DFT results

At the GGA-PBEsol level, AlSb$_2$Ti$_6$ (space group P$\bar{6}$2m) (remark: doubtful) shows a phonon-induced electrical resistivity parallel to the basal plane at room temperature of 120.9 micro-ohm cm, a phonon-limited electrical resistivity ρ$_c$ at room temperature of 28.73 micro-ohm cm, an electron-phonon interaction constant lambda of 0.186 and a 300 K electron mean free path of 5.934 nm.
At the r²SCAN level, VWRuC (space group P-6m2) shows a phonon-induced electrical resistivity parallel to the basal plane at room temperature of 33.72 micro-ohm cm, a phonon-limited electrical resistivity ρ$_c$ at room temperature of 41.12 micro-ohm cm, an electron-phonon interaction constant lambda of 0.646 and a 300 K electron mean free path of 3.151 nm.
At the r²SCAN level, PdPtRhTa (space group I$\bar{4}$m2) shows a phonon-induced electrical resistivity parallel to the basal plane at room temperature of 16.74 micro-ohm cm, a phonon-limited electrical resistivity ρ$_c$ at room temperature of 13.43 micro-ohm cm, an electron-phonon interaction constant lambda of 0.299 and a 300 K electron mean free path of 8.584 nm.
According to GGA-PBEsol, epsilon-NTi$_2$ has a phonon-induced electrical resistivity parallel to the basal plane at room temperature of 32.16 micro-ohm cm, a phonon-limited electrical resistivity ρ$_c$ at room temperature of 12.30 micro-ohm cm, an electron-phonon interaction constant lambda of 0.317 and a 300 K electron mean free path of 6.335 nm.
According to r²SCAN, Ga$_2$NSc$_6$ (space group Fm$\bar{3}$m) (+0.5% biaxial strain parallel to (001)) has a phonon-induced electrical resistivity parallel to the basal plane at room temperature of 76.22 micro-ohm cm, a phonon-limited electrical resistivity ρ$_c$ at room temperature of 76.12 micro-ohm cm, an electron-phonon interaction constant lambda of 0.471 and a 300 K electron mean free path of 2.732 nm.
According to r²SCAN, YZn$_2$ (space group P$\bar{6}$2m) has a phonon-induced electrical resistivity parallel to the basal plane at room temperature of 74.56 micro-ohm cm, a phonon-limited electrical resistivity ρ$_c$ at room temperature of 60.24 micro-ohm cm, an electron-phonon interaction constant lambda of 0.926 and a 300 K electron mean free path of 2.449 nm.
At the GGA-PBEsol level, Pd$_2$VZn (space group P4/mmm) (fixed VPd$_2$Au cell) shows a phonon-induced electrical resistivity parallel to the basal plane at room temperature of 23.88 micro-ohm cm, a phonon-limited electrical resistivity ρ$_c$ at room temperature of 16.15 micro-ohm cm and a 300 K electron mean free path of 7.109 nm.
At the r²SCAN level, TiPd2Sb (space group P4/mmm) shows a phonon-induced electrical resistivity parallel to the basal plane at room temperature of 35.52 micro-ohm cm, a phonon-limited electrical resistivity ρ$_c$ at room temperature of 19.70 micro-ohm cm, an electron-phonon interaction constant lambda of 0.296 and a 300 K electron mean free path of 6.663 nm.
At the r²SCAN level, BaMgIn3 (space group I-4m2) shows a phonon-induced electrical resistivity parallel to the basal plane at room temperature of 23.75 micro-ohm cm, a phonon-limited electrical resistivity ρ$_c$ at room temperature of 51.78 micro-ohm cm, an electron-phonon interaction constant lambda of 0.397 and a 300 K electron mean free path of 9.377 nm.
At the r²SCAN level, Al$_4$Ga$_3$Sr$_2$Zn (space group P$\bar{4}$m2) shows a phonon-induced electrical resistivity parallel to the basal plane at room temperature of 15.84 micro-ohm cm, a phonon-limited electrical resistivity ρ$_c$ at room temperature of 139.9 micro-ohm cm, an electron-phonon interaction constant lambda of 0.322 and a 300 K electron mean free path of 11.78 nm.
According to r²SCAN, OSn$_2$V$_6$ (space group P$\bar{3}$m1) has a phonon-induced electrical resistivity parallel to the basal plane at room temperature of 98.99 micro-ohm cm, a phonon-limited electrical resistivity ρ$_c$ at room temperature of 51.70 micro-ohm cm, an electron-phonon interaction constant lambda of 0.487 and a 300 K electron mean free path of 3.090 nm.
At the GGA-PBEsol level, CuOTi$_2$Zr (space group I4/mcm) (fixed ZrTi$_2$PdO cell) shows a phonon-induced electrical resistivity parallel to the basal plane at room temperature of 84.73 micro-ohm cm, a phonon-limited electrical resistivity ρ$_c$ at room temperature of 61.47 micro-ohm cm, an electron-phonon interaction constant lambda of 0.467 and a 300 K electron mean free path of 2.270 nm.
According to GGA-PBEsol, Y4Ru3In (space group P4/mmm) (on the lattice of Sc4Ru3In) has a phonon-induced electrical resistivity parallel to the basal plane at room temperature of 13.20 micro-ohm cm, a phonon-limited electrical resistivity ρ$_c$ at room temperature of 11.49 micro-ohm cm, an electron-phonon interaction constant lambda of 0.276 and a 300 K electron mean free path of 10.61 nm.
According to r²SCAN, Al$_3$Mg$_3$RhSi$_2$ (space group P$\bar{6}$2m) has a phonon-induced electrical resistivity parallel to the basal plane at room temperature of 19.00 micro-ohm cm, a phonon-limited electrical resistivity ρ$_c$ at room temperature of 16.00 micro-ohm cm, an electron-phonon interaction constant lambda of 0.468 and a 300 K electron mean free path of 7.790 nm.
According to GGA-PBEsol, CSiVZr (space group P$\bar{3}$m1) (fixed TiVCSi cell) has a phonon-induced electrical resistivity parallel to the basal plane at room temperature of 16.19 micro-ohm cm, a phonon-limited electrical resistivity ρ$_c$ at room temperature of 25.33 micro-ohm cm, an electron-phonon interaction constant lambda of 0.287 and a 300 K electron mean free path of 8.960 nm.
According to r²SCAN, AsTeY$_2$ (space group R3m) has a phonon-induced electrical resistivity parallel to the basal plane at room temperature of 34.07 micro-ohm cm, a phonon-limited electrical resistivity ρ$_c$ at room temperature of 246.7 micro-ohm cm, an electron-phonon interaction constant lambda of 0.333 and a 300 K electron mean free path of 5.104 nm.
At the r²SCAN level, CNb$_2$Sb (space group P6$_3$/mmc) (fixed Hf$_2$CSb cell) (remark: doubtful) shows a phonon-induced electrical resistivity parallel to the basal plane at room temperature of 111.2 micro-ohm cm, a phonon-limited electrical resistivity ρ$_c$ at room temperature of 92.62 micro-ohm cm, an electron-phonon interaction constant lambda of 2.012 and a 300 K electron mean free path of 1.407 nm.
At the r²SCAN level, C$_2$Ge$_2$TiV$_3$ (space group P3m1) shows a phonon-induced electrical resistivity parallel to the basal plane at room temperature of 31.00 micro-ohm cm, a phonon-limited electrical resistivity ρ$_c$ at room temperature of 58.77 micro-ohm cm, an electron-phonon interaction constant lambda of 0.436 and a 300 K electron mean free path of 4.288 nm.
According to r²SCAN, HfSiTi (space group I4/mmm) has a phonon-induced electrical resistivity parallel to the basal plane at room temperature of 33.05 micro-ohm cm, a phonon-limited electrical resistivity ρ$_c$ at room temperature of 36.29 micro-ohm cm, an electron-phonon interaction constant lambda of 0.512 and a 300 K electron mean free path of 3.647 nm.
According to r²SCAN, Pt2MgGa (space group P4/mmm) has a phonon-induced electrical resistivity parallel to the basal plane at room temperature of 6.184 micro-ohm cm, a phonon-limited electrical resistivity ρ$_c$ at room temperature of 5.828 micro-ohm cm, an electron-phonon interaction constant lambda of 0.256 and a 300 K electron mean free path of 27.07 nm.
At the r²SCAN level, CoW (space group P4/mmm) shows a phonon-induced electrical resistivity parallel to the basal plane at room temperature of 6.755 micro-ohm cm, a phonon-limited electrical resistivity ρ$_c$ at room temperature of 7.493 micro-ohm cm, an electron-phonon interaction constant lambda of 0.264 and a 300 K electron mean free path of 12.59 nm.
At the r²SCAN level, CuHfIr$_2$ (space group I4/mmm) (fixed TaIr$_2$Cu cell) shows a phonon-induced electrical resistivity parallel to the basal plane at room temperature of 20.26 micro-ohm cm, a phonon-limited electrical resistivity ρ$_c$ at room temperature of 25.18 micro-ohm cm, an electron-phonon interaction constant lambda of 0.534 and a 300 K electron mean free path of 5.702 nm.
According to GGA-PBEsol, Ta$_2$V (space group P$\bar{3}$m1) (fixed VMo$_2$ cell) has a phonon-induced electrical resistivity parallel to the basal plane at room temperature of 18.14 micro-ohm cm, a phonon-limited electrical resistivity ρ$_c$ at room temperature of 15.65 micro-ohm cm, an electron-phonon interaction constant lambda of 0.936 and a 300 K electron mean free path of 2.943 nm.
According to r²SCAN, Ru2IrNi2Al5 (space group P4mm) has a phonon-induced electrical resistivity parallel to the basal plane at room temperature of 8.597 micro-ohm cm, a phonon-limited electrical resistivity ρ$_c$ at room temperature of 17.37 micro-ohm cm, an electron-phonon interaction constant lambda of 0.227 and a 300 K electron mean free path of 15.63 nm.